DFT results

a single Al adatom at a B-type step on Al(111) with Ta in every other edge site was studied in transition-state theory on RPBE with r2SCAN+rVV10's prefactor (remark: the same calculation in r2SCAN+rVV10 missed its lab check on barriers; the added element's arrangement is assumed; the prefactor is assumed, and may be tenfold off; only a scale, as the barrier is under 3 kT), where its rate per path of descending the step by exchange (250 °C) equals 1.7e+11 s⁻¹ and its rate per path of descending the step by exchange (400 °C) equals 3.2e+11 s⁻¹.
an extra Ir atom in amorphous Y2Si2O7 (mean over cells' lowest sites) was studied in r²SCAN (remark: not checked against measurements; a learned potential made the glass), where its transition level above valence band (+3/+2) equals 1.55 eV, its transition level above valence band (+2/+1) equals 1.81 eV and its transition level above valence band (+1/-1) equals 2.98 eV.
The reaction O-H* + HfCp(NMe2)3 → O-Hf(C5H5)(NMe2)2* + HNMe2 (first ligand exchange) on hydroxylated m-ZrO$_2$(-111) with 4.5 bridging OH per nm² (1.33 nm² cell) was studied in r2SCAN+rVV10, where its highest occupied level of the slab (before the step, relative to vacuum) equals -6.53 eV, its lowest unoccupied level of the slab (before the step, relative to vacuum) equals -2.10 eV, its change in the cell's outward dipole (at the transition state, from the surface before the step) equals 0.25 e Å and its Hirshfeld charge of the reacting O atom (at the transition state) equals -0.40 e.
The reaction H2O(g) → OH* + H* (dissociative adsorption; OH goes to the Ga atom and H to the As atom) at a threefold atom at the trench's edge and the dimer atom that it bears (bare Ga and bare As) on bare GaAs(001)-β2(2×4) (2.55 nm² cell) was studied in transition-state theory on ωB97M-V//r2SCAN+rVV10 (remark: r2SCAN+rVV10 missed its lab check on barriers), where its log10 of the rate of crossing the barrier in s⁻¹ (from the gas at 1 Torr, per free site, 400 °C) equals -1.2, its log10 of the rate of crossing the barrier in s⁻¹ (from the gas at 1 Torr, per free site, 550 °C) equals -0.5, its log10 of the rate of crossing the barrier in s⁻¹ (from the gas at 1 Torr, per free site, 700 °C) equals 0.1, its log10 of the rate constant of crossing the barrier in s⁻¹ (from the adsorbed state, 400 °C) equals 3.2, its log10 of the rate constant of crossing the barrier in s⁻¹ (from the adsorbed state, 550 °C) equals 5.0 and its log10 of the rate constant of crossing the barrier in s⁻¹ (from the adsorbed state, 700 °C) equals 6.2.